Computed values

Calculations on As₃B₄GaPSb in No. 1 with r2SCAN+rVV10+SOC yield an energy of mixing from GaB4P4Sb and GaB4As4Sb in the I-4 structure of 1.518 meV/atom.